Computed values

Formula; Space group; Functional; Computed minimum direct energy gap [eV]; Computed energy gap including spin-orbit interaction [eV]
K8MnGa4Al3O16(OH)4; P1, #1; HSE; 1.90; 1.86